We ran a mean-field microkinetic model on RPBE//rev-vdW-DF2 (worse than guessing on published processes) on thermal ALD of TiSi2 on Si/Ti-terminated C54-TiSi2(131) (axes a < b < c) from TiCpCl3, then SiH3N(CH3)2 (doses: 10 Pa for 2 s then 100 Pa for 10 s, with 5 s purges) (remark: this model missed its lab check; the model has no sink for the precursor's carbon, so any that stays limits growth; saturation is unsure, as dense layers rebuild the surface; no growth of TiSi2, with solid SiC favoured; that may be false, as this functional puts deposition too far uphill) and found that its net Si growth per cycle (100 °C) is 0.00 atoms/nm², its net Ti growth per cycle (100 °C) is 0.00 atoms/nm², its net Si growth per cycle (200 °C) is 0.00 atoms/nm², its net Ti growth per cycle (200 °C) is 0.00 atoms/nm², its net Si growth per cycle (300 °C) is 0.00 atoms/nm² and its net Ti growth per cycle (300 °C) is 0.00 atoms/nm².